Simulation summary

ωB97X-D3(BJ) run on the reactant complex of the gas-phase ligand exchange ScBr3 + BCl3 → ScBr2Cl + BBrCl2, singlet finished: r(B–Br) for the bond made in the reaction = 3.25 Å, Mayer bond order (MBO) of the B–Br bond created during the reaction = 0.06